1. rhombohedral SrAl3B4O12 in R32: r2SCAN nearest-neighbour bond length d(B–O) 1.35 angstrom, nearest-neighbour bond length d(Al–O) 1.83 angstrom, nearest-neighbour bond length d(Sr–O) 2.45 angstrom
2. monoclinic Sn2MnF6 in C2/c: r²SCAN+U nearest-neighbour bond length d(Sn–F) 2.03 angstrom, nearest-neighbour bond length d(Mn–F) 2.05 angstrom
3. hexagonal OsCs2O3 in P63/mmc: r²SCAN+rVV10 nearest-neighbour bond length d(Os–O) 1.78 angstrom, nearest-neighbour bond length d(Cs–O) 2.96 angstrom
4. trigonal Gd3N2S in P-3m1: r2SCAN nearest-neighbour bond length d(Gd–N) 2.44 angstrom, nearest-neighbour bond length d(Gd–S) 2.81 angstrom